First-principles data

Mo [#229], C_i at the pure edge dislocation, b = (1/2)⟨111⟩,, b = 1/2⟨111⟩, ξ ∥ ⟨112⟩, (110) glide plane, defect repeated periodically every 7.7 Å along the line
functional: DFT (PBEsol)
C nearest-neighbour distance in bulk: 1.95 angstrom
Löwdin partial charge of C in bulk material: -0.70 e

Si [#227], Lomer edge dislocation with an C interstitial, Burgers vector 1/2⟨110⟩, line along ⟨110⟩, glide plane (001), core structure: 5/7 ring, one defect per 15.4 Å of line
functional: DFT (r2SCAN)
remark: the crystal between the cell's cores is strongly sheared
nearest-neighbor distance of C at the dislocation core, charge state 0: 1.76 angstrom
Loewdin partial charge of the carbon atom at the dislocation core, for overall defect charge 0: -0.99 e
distance from the dislocation core center to the most stable site, q = 0: 6.3 angstrom
excess Voronoi volume, in the undecorated dislocation core, of the lowest-energy site for defect charge 0: -1.1 %